r2SCAN0 run on BBaCdFO3 [No. 174] finished: calculated E_gap = 5.4 eV
r2SCAN+D3(BJ) run on Mg2S4Si [No. 227] finished: calculated E_gap = 1.8 eV
LDA run on PdTa [No. 129], +3% (001) biaxial strain, out-of-plane dimension fixed finished: calculated E_gap = 0.0 eV
HSE06 run on Ca4OS3 [No. 31] finished: calculated E_gap = 3.9 eV
r²SCAN run on Ga2Hf5Ru4Sc [No. 139] finished: calculated E_gap = 0.0 eV
HSE06+D3(BJ) run on O2SSeTe2 [No. 6] finished: calculated E_gap = 2.0 eV
r²SCAN run on CaMg3Se4 [No. 8] finished: calculated E_gap = 3.2 eV
rVV10 run on SnGe5P6 [Cm], at 6 GPa finished: calculated E_gap = 0.0 eV
HSE06 run on Al3GaInN5 [No. 160] finished: calculated E_gap = 2.3 eV
LDA run on AuPt5 [No. 65] finished: calculated E_gap = 0.0 eV
HSE06 run on AlAs3GaIn [No. 8] finished: calculated E_gap = 1.4 eV
LAK run on CdSnF6 [Fm-3m] finished: calculated E_gap = 4.8 eV
DD-RSH-CAM run on Y2ScInN4 [Cmmm], at 2.5 GPa finished: calculated E_gap = 1.9 eV
LDA run on AgAlSiSe4 [I-4] finished: calculated E_gap = 2.0 eV
PBEsol run on Cd2Pb4Se5Te [No. 164] finished: calculated E_gap = 0.2 eV
r²SCAN run on AuScSe2 [No. 166] finished: calculated E_gap = 1.0 eV
HISS run on Mo2Si4TaTi [No. 6] finished: calculated E_gap = 0.0 eV
HSE06 run on ordered W0.5Mo0.5Pt [No. 123] finished: calculated E_gap = 0.0 eV
SOGGA11-X run on As2SSe2 [C2/m] finished: calculated E_gap = 2.7 eV; vs experiment: As2SSe2 (amorphous): optical gap 1.62 eV (298 K, glass; edge at 15% transmission, 0.178 cm thick (absorption about 8 cm-1), optical transmission)
PBEsol run on Hg2S2Te3Zn3 [No. 160], strained +1.5% in shear between [1-100] and [11-20] finished: calculated E_gap = 0.0 eV
r2SCAN+SOC run on CN5V6 [No. 164] finished: calculated E_gap = 0.0 eV
HSE06 run on SrLa2SnO6 [R-3], -4.5% uniaxial strain along [11-20], other dimensions held finished: calculated E_gap = 5.6 eV
HSE06 run on MoRu2Zn [Fm-3m], at 10 GPa finished: calculated E_gap = 0.0 eV
PBEsol run on NiPt2Ti [No. 139] finished: calculated E_gap = 0.0 eV
HSE06 run on MgSSeZn [No. 115], (001)-plane biaxial strain: +2% finished: calculated E_gap = 3.2 eV
PBEsol run on CuO3Ru [No. 47] finished: calculated E_gap = 0.0 eV
HSE06 run on C3MgN6Zn2 [No. 12] finished: calculated E_gap = 3.8 eV
HSEsol run on Rb2NbSeCl5 [I4mm], at 4 GPa finished: calculated E_gap = 2.2 eV
HISS+SOC run on ordered SnSe0.6Te0.4 [No. 12] finished: calculated E_gap = 0.0 eV
LAK run on Al2Au3Mg4Pd [No. 5] finished: calculated E_gap = 0.0 eV
PBEsol run on BGa3InP5 [No. 160] (remark: doubtful: the gap is so narrow that the bands may be crossed or inverted) finished: calculated E_gap = 0.1 eV
v2-sregTM run on wurtzite zinc sulphide, (10-10)-plane biaxial strain: +2% finished: calculated E_gap = 2.2 eV; vs experiment: unstrained ZnS (2H, P63mc): band gap 3.91 eV (2 K, gap at Gamma)